Calculated properties

1. ZnInGaO4 (space group R3m), P on O's site, ordered model, (3 Ga + 1 Zn)-coordinated O site, charge +1, P relaxed off the site, no free-carrier scattering, 1e20 defects/cm³: PBEsol (partly with r²SCAN force constants) + T-matrix and Boltzmann transport (remark: the same calculation in r2SCAN missed its lab check on dopants that give free carriers; the defect's scattering is probably a little low; the real, disordered material conducts heat much less well) mean phonon-defect scattering rate τ⁻¹ at a frequency of 0.5 THz 0.050 ns⁻¹, mean phonon-defect scattering rate τ⁻¹ at a frequency of 1 THz 1.0 ns⁻¹, mean phonon-defect scattering rate τ⁻¹ at a frequency of 1.5 THz 7.7 ns⁻¹, mean phonon-defect scattering rate τ⁻¹ at a frequency of 2 THz 60 ns⁻¹, mean phonon-defect scattering rate τ⁻¹ at a frequency of 3 THz 67 ns⁻¹, mean phonon-defect scattering rate τ⁻¹ at a frequency of 4 THz 110 ns⁻¹
2. 3C-SiC (space group F-43m), W on C's site, charge +4, W relaxed off the site, like an interstitial beside a vacancy, no free-carrier scattering, 1e20 defects/cm³: HSE06 (partly with r²SCAN force constants) + T-matrix and Boltzmann transport (remark: the same calculation in r2SCAN missed its lab check on dopants that give free carriers; the defect's scattering is probably a little low) mean phonon-defect scattering rate τ⁻¹ at a frequency of 2 THz 11 ns⁻¹, mean phonon-defect scattering rate τ⁻¹ at a frequency of 3 THz 170 ns⁻¹, mean phonon-defect scattering rate τ⁻¹ at a frequency of 4 THz 570 ns⁻¹, mean phonon-defect scattering rate τ⁻¹ at a frequency of 6 THz 360 ns⁻¹, mean phonon-defect scattering rate τ⁻¹ at a frequency of 8 THz 250 ns⁻¹, mean phonon-defect scattering rate τ⁻¹ at a frequency of 12 THz 240 ns⁻¹
3. B4 ZnO, Hᵢ, charge state +1, free-carrier scattering neglected, defect concentration 1 × 10²⁰ cm⁻³: r²SCAN + T-matrix and Boltzmann transport (remark: this method missed its lab check on dopants that give free carriers; the defect's scattering is probably a little low; the longest shear waves are probably too slow; rough, as an atom is too loosely held to be harmonic) mean phonon-defect scattering rate τ⁻¹ at a frequency of 0.5 THz 0.31 ns⁻¹, mean phonon-defect scattering rate τ⁻¹ at a frequency of 1 THz 8.5 ns⁻¹
4. beta-Ga₂O₃ (space group C2/m), Ge(Ga), Ga tetrahedral site, q = +1, defect density 1e20 cm⁻³, without phonon–carrier scattering: PBEsol (partly with r²SCAN force constants) + T-matrix and Boltzmann transport (remark: the same calculation in r2SCAN missed its lab check on dopants that give free carriers; the defect's scattering is probably a little low; the longest shear waves are probably too slow) mean phonon-defect scattering rate τ⁻¹ at a frequency of 1 THz 0.025 ns⁻¹
5. zincblende GeSi (space group F-43m), S(Ge), ordered model, q = +1, S = 1/2, without phonon-carrier scattering, n_def = 1×10²⁰ cm⁻³: r²SCAN + T-matrix and Boltzmann transport (remark: this method missed its lab check on dopants that give free carriers; leaves out scattering by the defect's spin or reorientation; rough, as its electronic state depends on the k-points; the real, disordered material conducts heat much less well; its structure depends on the supercell's size) mean phonon-defect scattering rate τ⁻¹ at a frequency of 0.5 THz 0.032 ns⁻¹, mean phonon-defect scattering rate τ⁻¹ at a frequency of 1 THz 0.59 ns⁻¹, mean phonon-defect scattering rate τ⁻¹ at a frequency of 1.5 THz 4.0 ns⁻¹, mean phonon-defect scattering rate τ⁻¹ at a frequency of 2 THz 24 ns⁻¹, mean phonon-defect scattering rate τ⁻¹ at a frequency of 3 THz 54 ns⁻¹, mean phonon-defect scattering rate τ⁻¹ at a frequency of 4 THz 64 ns⁻¹
6. MgO (space group Fm-3m), Gd on Mg's site, charge +1, no free-carrier scattering, 1e20 defects/cm³: PBEsol (partly with r²SCAN force constants) + T-matrix and Boltzmann transport (remark: the same calculation in r2SCAN missed its lab check on dopants that give free carriers; the defect's scattering is probably a little low) mean phonon-defect scattering rate τ⁻¹ at a frequency of 2 THz 4.4 ns⁻¹, mean phonon-defect scattering rate τ⁻¹ at a frequency of 3 THz 67 ns⁻¹, mean phonon-defect scattering rate τ⁻¹ at a frequency of 4 THz 430 ns⁻¹, mean phonon-defect scattering rate τ⁻¹ at a frequency of 6 THz 88 ns⁻¹, mean phonon-defect scattering rate τ⁻¹ at a frequency of 8 THz 110 ns⁻¹, mean phonon-defect scattering rate τ⁻¹ at a frequency of 12 THz 200 ns⁻¹
7. BN (space group F-43m), W(B), charge-neutral paramagnetic centers with 1 unpaired electron, N_def = 1×10^20 cm^-3: r²SCAN + T-matrix and Boltzmann transport (remark: this method missed its lab check; leaves out scattering by the defect's spin or reorientation; the force constants are rough) mean phonon-defect scattering rate τ⁻¹ at a frequency of 3 THz 470 ns⁻¹, mean phonon-defect scattering rate τ⁻¹ at a frequency of 4 THz 190 ns⁻¹, mean phonon-defect scattering rate τ⁻¹ at a frequency of 6 THz 33 ns⁻¹, mean phonon-defect scattering rate τ⁻¹ at a frequency of 8 THz 44 ns⁻¹, mean phonon-defect scattering rate τ⁻¹ at a frequency of 12 THz 110 ns⁻¹, mean phonon-defect scattering rate τ⁻¹ at a frequency of 16 THz 150 ns⁻¹
8. C (space group Fd-3m), Mg(C), charge state -2, free-carrier scattering neglected, defect concentration 1 × 10²⁰ cm⁻³: r²SCAN + T-matrix and Boltzmann transport (remark: this method missed its lab check on dopants that give free carriers) mean phonon-defect scattering rate τ⁻¹ at a frequency of 4 THz 0.56 ns⁻¹, mean phonon-defect scattering rate τ⁻¹ at a frequency of 6 THz 4.2 ns⁻¹, mean phonon-defect scattering rate τ⁻¹ at a frequency of 8 THz 53 ns⁻¹, mean phonon-defect scattering rate τ⁻¹ at a frequency of 12 THz 120 ns⁻¹, mean phonon-defect scattering rate τ⁻¹ at a frequency of 16 THz 170 ns⁻¹, mean phonon-defect scattering rate τ⁻¹ at a frequency of 24 THz 120 ns⁻¹
9. zincblende GaAs (space group F-43m), Ru(Ga), charge state +1, free-carrier scattering neglected, defect concentration 1 × 10²⁰ cm⁻³: r²SCAN + T-matrix and Boltzmann transport (remark: this method missed its lab check on dopants that give free carriers; the defect's scattering is probably a little low) mean phonon-defect scattering rate τ⁻¹ at a frequency of 0.5 THz 0.0080 ns⁻¹, mean phonon-defect scattering rate τ⁻¹ at a frequency of 1 THz 0.12 ns⁻¹, mean phonon-defect scattering rate τ⁻¹ at a frequency of 1.5 THz 0.85 ns⁻¹, mean phonon-defect scattering rate τ⁻¹ at a frequency of 2 THz 5.6 ns⁻¹, mean phonon-defect scattering rate τ⁻¹ at a frequency of 3 THz 18 ns⁻¹, mean phonon-defect scattering rate τ⁻¹ at a frequency of 4 THz 9.1 ns⁻¹
10. wurtzite AlN, Moᵢ, neutral defects at 1e20 cm⁻³: HSE06 (partly with r²SCAN force constants) + T-matrix and Boltzmann transport (remark: the same calculation in r2SCAN missed its lab check; from a small supercell, whose images affect the defect strongly) mean phonon-defect scattering rate τ⁻¹ at a frequency of 2 THz 1.9 ns⁻¹, mean phonon-defect scattering rate τ⁻¹ at a frequency of 3 THz 11 ns⁻¹, mean phonon-defect scattering rate τ⁻¹ at a frequency of 4 THz 41 ns⁻¹, mean phonon-defect scattering rate τ⁻¹ at a frequency of 6 THz 160 ns⁻¹, mean phonon-defect scattering rate τ⁻¹ at a frequency of 8 THz 170 ns⁻¹, mean phonon-defect scattering rate τ⁻¹ at a frequency of 12 THz 220 ns⁻¹
11. monoclinic HfO₂ (space group P2₁/c), Fe(Hf), charge state -1, 5 unpaired electrons, free-carrier scattering neglected, defect concentration 1 × 10²⁰ cm⁻³: r²SCAN + T-matrix and Boltzmann transport (remark: this method missed its lab check on dopants that give free carriers; the defect's scattering is probably a little low; leaves out scattering by the defect's spin or reorientation; the host's anharmonic force constants fit less well than usual) mean phonon-defect scattering rate τ⁻¹ at a frequency of 1.5 THz 3.3 ns⁻¹, mean phonon-defect scattering rate τ⁻¹ at a frequency of 2 THz 12 ns⁻¹, mean phonon-defect scattering rate τ⁻¹ at a frequency of 3 THz 31 ns⁻¹, mean phonon-defect scattering rate τ⁻¹ at a frequency of 4 THz 36 ns⁻¹, mean phonon-defect scattering rate τ⁻¹ at a frequency of 6 THz 41 ns⁻¹, mean phonon-defect scattering rate τ⁻¹ at a frequency of 8 THz 76 ns⁻¹
12. α-Al₂O₃ (space group R-3c), P(O), charge-neutral paramagnetic centers with 1 unpaired electron, N_def = 1×10^20 cm^-3: HSE06 (partly with r²SCAN force constants) + T-matrix and Boltzmann transport (remark: the same calculation in r2SCAN missed its lab check; leaves out scattering by the defect's spin or reorientation) mean phonon-defect scattering rate τ⁻¹ at a frequency of 2 THz 1.3 ns⁻¹, mean phonon-defect scattering rate τ⁻¹ at a frequency of 3 THz 8.4 ns⁻¹, mean phonon-defect scattering rate τ⁻¹ at a frequency of 4 THz 45 ns⁻¹, mean phonon-defect scattering rate τ⁻¹ at a frequency of 6 THz 240 ns⁻¹, mean phonon-defect scattering rate τ⁻¹ at a frequency of 8 THz 180 ns⁻¹, mean phonon-defect scattering rate τ⁻¹ at a frequency of 12 THz 190 ns⁻¹
13. c-In₂O₃, Bᵢ, charge state +3, free-carrier scattering neglected, defect concentration 1 × 10²⁰ cm⁻³: r²SCAN + T-matrix and Boltzmann transport (remark: this method missed its lab check on dopants that give free carriers; the defect's scattering is probably a little low) mean phonon-defect scattering rate τ⁻¹ at a frequency of 0.5 THz 0.17 ns⁻¹, mean phonon-defect scattering rate τ⁻¹ at a frequency of 1 THz 3.0 ns⁻¹, mean phonon-defect scattering rate τ⁻¹ at a frequency of 1.5 THz 18 ns⁻¹, mean phonon-defect scattering rate τ⁻¹ at a frequency of 2 THz 64 ns⁻¹, mean phonon-defect scattering rate τ⁻¹ at a frequency of 3 THz 150 ns⁻¹, mean phonon-defect scattering rate τ⁻¹ at a frequency of 4 THz 130 ns⁻¹
14. wurtzite GaN, As(Ga), charge state +2, free-carrier scattering neglected, defect concentration 1 × 10²⁰ cm⁻³: PBEsol (partly with r²SCAN force constants) + T-matrix and Boltzmann transport (remark: the same calculation in r2SCAN missed its lab check on dopants that give free carriers; the defect's scattering is probably a little low) mean phonon-defect scattering rate τ⁻¹ at a frequency of 1 THz 0.0085 ns⁻¹, mean phonon-defect scattering rate τ⁻¹ at a frequency of 1.5 THz 0.049 ns⁻¹, mean phonon-defect scattering rate τ⁻¹ at a frequency of 2 THz 0.18 ns⁻¹, mean phonon-defect scattering rate τ⁻¹ at a frequency of 3 THz 1.4 ns⁻¹, mean phonon-defect scattering rate τ⁻¹ at a frequency of 4 THz 9.1 ns⁻¹, mean phonon-defect scattering rate τ⁻¹ at a frequency of 6 THz 32 ns⁻¹
15. Si-I, Mgᵢ, charge state +2, free-carrier scattering neglected, defect concentration 1 × 10²⁰ cm⁻³: PBEsol (partly with r²SCAN force constants) + T-matrix and Boltzmann transport (remark: the same calculation in r2SCAN missed its lab check on dopants that give free carriers) mean phonon-defect scattering rate τ⁻¹ at a frequency of 1 THz 0.044 ns⁻¹, mean phonon-defect scattering rate τ⁻¹ at a frequency of 1.5 THz 0.26 ns⁻¹, mean phonon-defect scattering rate τ⁻¹ at a frequency of 2 THz 1.0 ns⁻¹, mean phonon-defect scattering rate τ⁻¹ at a frequency of 3 THz 15 ns⁻¹, mean phonon-defect scattering rate τ⁻¹ at a frequency of 4 THz 56 ns⁻¹, mean phonon-defect scattering rate τ⁻¹ at a frequency of 6 THz 120 ns⁻¹
16. diamond-cubic Ge (space group Fd-3m), Mg on Ge's site, charge -2, no free-carrier scattering, 1e20 defects/cm³: PBEsol (partly with r²SCAN force constants) + T-matrix and Boltzmann transport (remark: the same calculation in r2SCAN missed its lab check on dopants that give free carriers; the host's gap nearly or wholly closes in this functional; sensitive to a small gap between the defect's levels) mean phonon-defect scattering rate τ⁻¹ at a frequency of 0.5 THz 0.17 ns⁻¹, mean phonon-defect scattering rate τ⁻¹ at a frequency of 1 THz 4.2 ns⁻¹, mean phonon-defect scattering rate τ⁻¹ at a frequency of 1.5 THz 110 ns⁻¹, mean phonon-defect scattering rate τ⁻¹ at a frequency of 2 THz 110 ns⁻¹, mean phonon-defect scattering rate τ⁻¹ at a frequency of 3 THz 58 ns⁻¹, mean phonon-defect scattering rate τ⁻¹ at a frequency of 4 THz 6.5 ns⁻¹
17. β-Si₃N₄, Fe(Si), charge state -2, 4 unpaired electrons, free-carrier scattering neglected, defect concentration 1 × 10²⁰ cm⁻³: r²SCAN + T-matrix and Boltzmann transport (remark: this method missed its lab check on dopants that give free carriers; the defect's scattering is probably a little low; leaves out scattering by the defect's spin or reorientation; this method makes the pure crystal's conductivity far too high) mean phonon-defect scattering rate τ⁻¹ at a frequency of 2 THz 2.7 ns⁻¹, mean phonon-defect scattering rate τ⁻¹ at a frequency of 3 THz 170 ns⁻¹, mean phonon-defect scattering rate τ⁻¹ at a frequency of 4 THz 130 ns⁻¹, mean phonon-defect scattering rate τ⁻¹ at a frequency of 6 THz 210 ns⁻¹, mean phonon-defect scattering rate τ⁻¹ at a frequency of 8 THz 180 ns⁻¹, mean phonon-defect scattering rate τ⁻¹ at a frequency of 12 THz 150 ns⁻¹
18. zincblende InP (space group F-43m), Gd(In), neutral defects at 1e20 cm⁻³: r²SCAN + T-matrix and Boltzmann transport (remark: this method missed its lab check) mean phonon-defect scattering rate τ⁻¹ at a frequency of 0.5 THz 0.14 ns⁻¹, mean phonon-defect scattering rate τ⁻¹ at a frequency of 1 THz 4.3 ns⁻¹, mean phonon-defect scattering rate τ⁻¹ at a frequency of 1.5 THz 97 ns⁻¹, mean phonon-defect scattering rate τ⁻¹ at a frequency of 2 THz 49 ns⁻¹, mean phonon-defect scattering rate τ⁻¹ at a frequency of 3 THz 21 ns⁻¹
19. cassiterite (SnO₂), Nb(Sn), charge state +1, free-carrier scattering neglected, defect concentration 1 × 10²⁰ cm⁻³: PBEsol (partly with r²SCAN force constants) + T-matrix and Boltzmann transport (remark: the same calculation in r2SCAN missed its lab check on dopants that give free carriers; the defect's scattering is probably a little low; the change in the bonds probably reaches beyond the atoms calculated) mean phonon-defect scattering rate τ⁻¹ at a frequency of 1.5 THz 0.45 ns⁻¹, mean phonon-defect scattering rate τ⁻¹ at a frequency of 2 THz 8.9 ns⁻¹, mean phonon-defect scattering rate τ⁻¹ at a frequency of 3 THz 31 ns⁻¹, mean phonon-defect scattering rate τ⁻¹ at a frequency of 4 THz 22 ns⁻¹, mean phonon-defect scattering rate τ⁻¹ at a frequency of 6 THz 33 ns⁻¹, mean phonon-defect scattering rate τ⁻¹ at a frequency of 8 THz 88 ns⁻¹
20. zincblende AlAs (space group F-43m), Niᵢ, neutral defects at 1e20 cm⁻³: PBEsol (partly with r²SCAN force constants) + T-matrix and Boltzmann transport (remark: the same calculation in r2SCAN missed its lab check; rough, as an atom is too loosely held to be harmonic) mean phonon-defect scattering rate τ⁻¹ at a frequency of 0.5 THz 0.026 ns⁻¹, mean phonon-defect scattering rate τ⁻¹ at a frequency of 1 THz 0.71 ns⁻¹, mean phonon-defect scattering rate τ⁻¹ at a frequency of 1.5 THz 45 ns⁻¹, mean phonon-defect scattering rate τ⁻¹ at a frequency of 2 THz 75 ns⁻¹, mean phonon-defect scattering rate τ⁻¹ at a frequency of 3 THz 68 ns⁻¹, mean phonon-defect scattering rate τ⁻¹ at a frequency of 4 THz 75 ns⁻¹
21. zincblende InAs, Li(In), charge state -2, free-carrier scattering neglected, defect concentration 1 × 10²⁰ cm⁻³: PBEsol (partly with r²SCAN force constants) + T-matrix and Boltzmann transport (remark: the same calculation in r2SCAN missed its lab check on dopants that give free carriers; the defect's scattering is probably a little low; the change in the bonds probably reaches beyond the atoms calculated; the host's gap nearly or wholly closes in this functional) mean phonon-defect scattering rate τ⁻¹ at a frequency of 0.5 THz 0.37 ns⁻¹, mean phonon-defect scattering rate τ⁻¹ at a frequency of 1 THz 18 ns⁻¹, mean phonon-defect scattering rate τ⁻¹ at a frequency of 1.5 THz 58 ns⁻¹, mean phonon-defect scattering rate τ⁻¹ at a frequency of 2 THz 68 ns⁻¹